Simulation summary

We ran PBEsol on BaGa in R-3m, No. 166 (+3% uniaxial strain along [11-20]) (remark: without LO-TO splitting) and found that its highest Γ-point phonon frequency is 213 cm^-1.
When Ni₂In in Fd-3m, No. 227 is calculated with MACE-MPA-0 (machine-learned potential), the formation energy is 0.0 eV per atom.